* 2H-MoTe2 (space group P63/mmc), Ge on Mo's site: DD-RSH-CAM nearest-neighbor Ge-Te distance (charge state -2) 2.68 Å, off-center displacement of Ge (charge state -2) 0.87 Å